B2 MnPd (Pm-3m) was studied in WC (remark: not the ground state; doubtful), where its average Fermi velocity equals 4.938 10⁵ m/s.
Sc5PdAl4 (P4/mmm) (in the Sc5PdGa4 lattice) was studied in DFT-PBEsol, where its Hill-averaged shear modulus G_H equals 44.01 GPa, its Hill-averaged Young's modulus equals 114.8 GPa, its elastic stiffness constant C11 equals 119.0 GPa, its elastic stiffness constant C12 equals 92.57 GPa, its elastic stiffness constant C13 equals 84.02 GPa and its elastic stiffness constant C33 equals 119.6 GPa.
BaLaAlO4 (Imma) was studied in DFT (r2SCAN), where its harmonic average of the effective mass of holes over crystal directions equals 1.620 mₑ.
Al2MoC2 (P-6m2) was studied in DFT (r2SCAN), where its enthalpy of formation equals 0.10 eV per atom.
Y4Rh2Co2BC (I4/mmm) (uniaxially strained by -1.5% along [001], zero transverse strain) was studied in DFT-PBEsol, where its magnetization M equals 0.03 Bohr magnetons per atom.
Within HSE06+D3(BJ), C4H8N10S8 (P-1) is found to have an enthalpy of formation of 0.18 eV per atom.
Y4C3 (I-43d) (under 1.5 GPa pressure) was studied in DFT-PBEsol, where its calculated E_gap equals 0.27 eV.
LiBaOH (P4/nmm) was studied in DFT (LDA) (remark: doubtful: it includes the strain energy of another functional's geometry), where its enthalpy of formation equals -1.70 eV per atom.
Within evGW@r²SCAN, CsCl-type TlBr (Pm-3m) is found to have a calculated E_gap of 3.79 eV. Measurements on TlBr (Pm-3m) find a band gap of 2.68 eV (cubic, 298 K).
Mg3CuTi4N8 (P1) was studied in PET-MAD-S 1.6 (machine-learned potential), where its enthalpy of formation equals -1.36 eV per atom.
ZrV2SiC4 (P3m1) was studied in MACE-MPA-0 (machine-learned potential), where its bulk elastic modulus equals 145 GPa.
Within DFT-PBEsol, Sr2Ir (I4/mcm) is found to have a density of electronic states g(E) within roughly 0.2 eV on either side of the Fermi level of 0.536 states/eV per atom, a relative energy E_rel (reference: Fm-3m structure) of -30.05 meV/atom, a Hill-averaged shear modulus G_H of 22.04 GPa, a Hill-averaged Young's modulus of 56.85 GPa, a Poisson's ratio (Hill) of 0.289 and a longitudinal wave speed c_L in a polycrystal of 3.236 km s⁻¹.